First-principles data

AlOCl, neutral missing O atom in a sheet, periodic cell with 24 atoms by DFT (r2SCAN) => ionization energy 8.2 eV
Pt3TeS3Se2 in P3m1, neutral F interstitial, 36-atom cell by r2SCAN+D3(BJ) => largest shift of a host atom 0.377 Å
HfMn4As2 in #136 by MACE-MPA-0 (machine-learned potential) => formation energy -0.3 eV per atom
ScTaRuFe in #216 by r2SCAN-L => theoretical band gap 0.0 eV
Fe5Ir4 in #139 by mBEEF (remark: not the ground state) => density of states within about 0.4 eV of the Fermi level 0.973 states/eV per atom, spin polarisation near the Fermi level -5.70 %, largest spin moment on one atom 3.013 μB
rhombohedral graphite (C), substitutional Ge atom, 1-in-50 replacement by rVV10 => substitution energy 5.6 eV
Sc8Hf2Zr in #2, Nb substituting for Sc (next to 2 Hf, 9 Sc and 1 Zr), 1-in-24 replacement by DFT-PBEsol => substitution energy 0.4 eV
CuMoO4-III (010) surface in #2, t_film = 14.5 Å by DFT-PBEsol (remark: not the ground state) => work function 6.5 eV
BaSrNiF6 in #156 by DFT (r2SCAN) => elastic Debye temperature 360.9 K
Ce4Cu4O4Te3S in #107 by SOGGA (remark: doubtful: it includes the strain energy of another functional's geometry) => formation energy -1.8 eV per atom
AgInSeTe (11-20) surface in #160, t_film = 8.9 Å by BEEF-vdW => ionization energy 5.3 eV
CsBrCl2 in #194 by DFT-PBEsol => theoretical band gap 2.6 eV